{"formula": "Mg4SSeTe2", "sg": "Cm", "xc": "PBEsol", "G_H [GPa]": 13.71, "Young's modulus (Voigt–Reuss–Hill average) [GPa]": 37.11, "ν_H": 0.353, "polycrystalline longitudinal sound velocity [km s⁻¹]": 4.236, "v_t (polycrystal) [km s⁻¹]": 2.017}